DFT results

GdAl2 (Fd-3m); DFT-LDA; cell volume per atom 19.4 Å^3/atom